{"formula": "trigonal Cs3KMo2S8", "sg": "P-3m1, trigonal", "xc": "r2SCAN+rVV10 shifted to the HSE06 gap", "computed onset above band gap [eV]": 0.22, "onset of direct absorption at 10 per μm [eV]": 2.83, "direct absorption at 589 nm [per μm]": 0.00, "efficiency of an ideal solar cell 0.5 μm thick by direct absorption [%]": 7.2}
{"formula": "monoclinic SnNbF6", "sg": "C2/m, monoclinic", "xc": "r2SCAN shifted to the HSE06 gap", "computed onset above band gap [eV]": 0.21, "onset of direct absorption at 10 per μm [eV]": 6.60, "direct absorption at 589 nm [per μm]": 0.00, "efficiency of an ideal solar cell 0.5 μm thick by direct absorption [%]": 5.2}
{"formula": "triclinic C11H8ClN5O7", "sg": "P-1, triclinic", "xc": "r2SCAN+rVV10 shifted to the HSE06 gap", "computed onset above band gap [eV]": 0.44, "onset of direct absorption at 10 per μm [eV]": 2.99, "direct absorption at 589 nm [per μm]": 0.00, "efficiency of an ideal solar cell 0.5 μm thick by direct absorption [%]": 7.1}
{"formula": "monoclinic K3GaTe3", "sg": "P2_1/c, monoclinic", "xc": "r2SCAN+rVV10 shifted to the HSE06 gap", "computed onset above band gap [eV]": 0.28, "onset of direct absorption at 10 per μm [eV]": 3.08, "direct absorption at 589 nm [per μm]": 0.00, "efficiency of an ideal solar cell 0.5 μm thick by direct absorption [%]": 9.6}
{"formula": "monoclinic Pb2IrF8", "sg": "C2/m, monoclinic", "xc": "r2SCAN shifted to the HSE06 gap", "computed onset above band gap [eV]": 0.02, "onset of direct absorption at 10 per μm [eV]": 5.27, "direct absorption at 589 nm [per μm]": 2.5, "efficiency of an ideal solar cell 0.5 μm thick by direct absorption [%]": 8.7}
{"formula": "trigonal Nb3TeI4Cl3", "sg": "P3m1, trigonal", "xc": "r2SCAN+rVV10 shifted to the HSE06 gap", "computed onset above band gap [eV]": 0.01, "onset of direct absorption at 10 per μm [eV]": 1.80, "direct absorption at 589 nm [per μm]": 2.1, "efficiency of an ideal solar cell 0.5 μm thick by direct absorption [%]": 30.4}
{"formula": "monoclinic K2CrHf2S6", "sg": "C2/m, monoclinic", "xc": "r2SCAN shifted to the HSE06 gap", "computed onset above band gap [eV]": 0.11, "onset of direct absorption at 10 per μm [eV]": 1.73, "efficiency of an ideal solar cell 0.5 μm thick by direct absorption [%]": 26.3}
{"formula": "tetragonal ZnAl2Te4", "sg": "P-42m, tetragonal", "xc": "r2SCAN+rVV10 shifted to the HSE06 gap", "computed onset above band gap [eV]": 0.35, "onset of direct absorption at 10 per μm [eV]": 3.10, "direct absorption at 589 nm [per μm]": 0.00, "efficiency of an ideal solar cell 0.5 μm thick by direct absorption [%]": 10.3}
{"formula": "monoclinic Ca3As2F", "sg": "C2/c, monoclinic", "xc": "r2SCAN shifted to the HSE06 gap", "computed onset above band gap [eV]": 0.19, "onset of direct absorption at 10 per μm [eV]": 2.64, "direct absorption at 589 nm [per μm]": 4.2, "efficiency of an ideal solar cell 0.5 μm thick by direct absorption [%]": 24.6}
{"formula": "hexagonal Zn2In2S5", "sg": "P6_3mc, hexagonal", "xc": "r2SCAN+rVV10 shifted to the HSE06 gap", "computed onset above band gap [eV]": 0.08, "onset of direct absorption at 10 per μm [eV]": 2.30, "direct absorption at 589 nm [per μm]": 5.6, "efficiency of an ideal solar cell 0.5 μm thick by direct absorption [%]": 22.3}
{"formula": "tetragonal Ba4BiSbO", "sg": "I4mm, tetragonal", "xc": "r2SCAN+rVV10 shifted to the HSE06 gap", "computed onset above band gap [eV]": 0.03, "onset of direct absorption at 10 per μm [eV]": 2.03, "direct absorption at 589 nm [per μm]": 12, "efficiency of an ideal solar cell 0.5 μm thick by direct absorption [%]": 31.8}
{"formula": "Ca2ZrSnN4", "sg": "P2/m", "xc": "r2SCAN shifted to the HSE06 gap", "computed onset above band gap [eV]": 0.18, "onset of direct absorption at 10 per μm [eV]": 2.88, "direct absorption at 589 nm [per μm]": 0.00, "efficiency of an ideal solar cell 0.5 μm thick by direct absorption [%]": 14.7}
{"formula": "MgMnCl6", "sg": "C2", "xc": "r2SCAN+U+rVV10 shifted to the HSE06 gap", "computed onset above band gap [eV]": 0.27, "onset of direct absorption at 10 per μm [eV]": 2.46, "direct absorption at 589 nm [per μm]": 0.00, "efficiency of an ideal solar cell 0.5 μm thick by direct absorption [%]": 13.9}
{"formula": "chalcopyrite CdGeAs2", "xc": "r2SCAN+rVV10 shifted to the HSE06 gap", "computed onset above band gap [eV]": 0.24, "onset of direct absorption at 10 per μm [eV]": 1.89, "direct absorption at 589 nm [per μm]": 29, "efficiency of an ideal solar cell 0.5 μm thick by direct absorption [%]": 14.1}
{"formula": "tetragonal CuAuAl2S4", "sg": "I-42m, tetragonal", "xc": "r2SCAN shifted to the HSE06 gap", "computed onset above band gap [eV]": 0.05, "onset of direct absorption at 10 per μm [eV]": 3.64, "direct absorption at 589 nm [per μm]": 0.00, "efficiency of an ideal solar cell 0.5 μm thick by direct absorption [%]": 17.1}
{"formula": "trigonal CrPoBr", "sg": "P3m1, trigonal", "xc": "r2SCAN+rVV10 shifted to the HSE06 gap", "computed onset above band gap [eV]": 1.57, "onset of direct absorption at 10 per μm [eV]": 2.07, "direct absorption at 589 nm [per μm]": 15, "efficiency of an ideal solar cell 0.5 μm thick by direct absorption [%]": 1.4}
{"formula": "monoclinic AgBi2Se3F", "sg": "P2_1/m, monoclinic", "xc": "r2SCAN shifted to the HSE06 gap + spin-orbit coupling", "computed onset above band gap [eV]": 0.31, "onset of direct absorption at 10 per μm [eV]": 1.27, "direct absorption at 589 nm [per μm]": 44, "efficiency of an ideal solar cell 0.5 μm thick by direct absorption [%]": 17.9}
{"formula": "tetragonal NaAg4F5", "sg": "I4/m, tetragonal", "xc": "r2SCAN shifted to the HSE06 gap", "computed onset above band gap [eV]": 0.16, "onset of direct absorption at 10 per μm [eV]": 3.15, "direct absorption at 589 nm [per μm]": 2.2, "efficiency of an ideal solar cell 0.5 μm thick by direct absorption [%]": 20.5}
{"formula": "orthorhombic TiSnS3", "sg": "Pnma, orthorhombic", "xc": "r2SCAN+rVV10 shifted to the HSE06 gap", "computed onset above band gap [eV]": 0.21, "onset of direct absorption at 10 per μm [eV]": 1.73, "direct absorption at 589 nm [per μm]": 40, "efficiency of an ideal solar cell 0.5 μm thick by direct absorption [%]": 23.3}
{"formula": "tetragonal Hg2GeTe4", "sg": "I-4, tetragonal", "xc": "r2SCAN shifted to the HSE06 gap + spin-orbit coupling", "computed onset above band gap [eV]": 0.00, "onset of direct absorption at 10 per μm [eV]": 1.65, "direct absorption at 589 nm [per μm]": 26, "efficiency of an ideal solar cell 0.5 μm thick by direct absorption [%]": 15.5}
{"formula": "rhombohedral Bi2S3", "sg": "R-3c, rhombohedral", "xc": "r2SCAN+rVV10 shifted to the HSE06 gap", "computed onset above band gap [eV]": 0.36, "onset of direct absorption at 10 per μm [eV]": 2.36, "direct absorption at 589 nm [per μm]": 3.4, "efficiency of an ideal solar cell 0.5 μm thick by direct absorption [%]": 19.6}
{"formula": "monoclinic Rb3NaAu2P2", "sg": "Pm, monoclinic", "xc": "r2SCAN+rVV10 shifted to the HSE06 gap", "computed onset above band gap [eV]": 0.27, "onset of direct absorption at 10 per μm [eV]": 2.17, "direct absorption at 589 nm [per μm]": 6.6, "efficiency of an ideal solar cell 0.5 μm thick by direct absorption [%]": 25.2}
{"formula": "trigonal ordered W0.5Mo0.5Se2", "sg": "P-3m1, trigonal", "xc": "r2SCAN+rVV10 shifted to the HSE06 gap", "computed onset above band gap [eV]": 0.47, "onset of direct absorption at 10 per μm [eV]": 2.02, "direct absorption at 589 nm [per μm]": 13, "efficiency of an ideal solar cell 0.5 μm thick by direct absorption [%]": 19.4}
{"formula": "rhombohedral AcMgPbI", "sg": "R-3m, rhombohedral", "xc": "r2SCAN+rVV10 shifted to the HSE06 gap", "computed onset above band gap [eV]": 0.35, "onset of direct absorption at 10 per μm [eV]": 1.79, "direct absorption at 589 nm [per μm]": 19, "efficiency of an ideal solar cell 0.5 μm thick by direct absorption [%]": 21.8}
{"formula": "Ba2Ir3O8", "sg": "C2/m", "xc": "r2SCAN shifted to the HSE06 gap", "computed onset above band gap [eV]": 0.00, "onset of direct absorption at 10 per μm [eV]": 1.48, "direct absorption at 589 nm [per μm]": 38, "efficiency of an ideal solar cell 0.5 μm thick by direct absorption [%]": 33.4}
{"formula": "monoclinic Bi2CuNbO6", "sg": "P2_1/c, monoclinic", "xc": "r2SCAN shifted to the HSE06 gap", "computed onset above band gap [eV]": 0.29, "onset of direct absorption at 10 per μm [eV]": 3.05, "direct absorption at 589 nm [per μm]": 0.00, "efficiency of an ideal solar cell 0.5 μm thick by direct absorption [%]": 6.5}
{"formula": "NaTl3Pa2Te6", "sg": "C2/m", "xc": "r2SCAN+rVV10 shifted to the HSE06 gap", "computed onset above band gap [eV]": 0.35, "onset of direct absorption at 10 per μm [eV]": 2.88, "direct absorption at 589 nm [per μm]": 1.4, "efficiency of an ideal solar cell 0.5 μm thick by direct absorption [%]": 19.6}
{"formula": "monoclinic Y3PO3", "sg": "C2/m, monoclinic", "xc": "r2SCAN shifted to the HSE06 gap", "computed onset above band gap [eV]": 0.24, "onset of direct absorption at 10 per μm [eV]": 2.57, "direct absorption at 589 nm [per μm]": 0.00, "efficiency of an ideal solar cell 0.5 μm thick by direct absorption [%]": 14.1}
{"formula": "orthorhombic Rb2WSe4", "sg": "Pnma, orthorhombic", "xc": "r2SCAN+rVV10 shifted to the HSE06 gap", "computed onset above band gap [eV]": 0.19, "onset of direct absorption at 10 per μm [eV]": 2.45, "direct absorption at 589 nm [per μm]": 0.21, "efficiency of an ideal solar cell 0.5 μm thick by direct absorption [%]": 17.6}
{"formula": "orthorhombic Ca2HfSe4", "sg": "Pbam, orthorhombic", "xc": "r2SCAN+rVV10 shifted to the HSE06 gap", "computed onset above band gap [eV]": 0.43, "onset of direct absorption at 10 per μm [eV]": 3.22, "direct absorption at 589 nm [per μm]": 0.24, "efficiency of an ideal solar cell 0.5 μm thick by direct absorption [%]": 15.3}
{"formula": "tetragonal DyCuOSe", "sg": "P4/nmm, tetragonal", "xc": "r2SCAN shifted to the HSE06 gap", "remark": "4f levels left out", "computed onset above band gap [eV]": 0.05, "onset of direct absorption at 10 per μm [eV]": 3.53, "direct absorption at 589 nm [per μm]": 0.00, "efficiency of an ideal solar cell 0.5 μm thick by direct absorption [%]": 12.7}
{"formula": "C32H22F2N6NiS4", "sg": "P-1", "xc": "r2SCAN+rVV10 shifted to the HSE06 gap", "computed onset above band gap [eV]": 0.03, "onset of direct absorption at 10 per μm [eV]": 2.91, "direct absorption at 589 nm [per μm]": 0.00, "efficiency of an ideal solar cell 0.5 μm thick by direct absorption [%]": 7.1}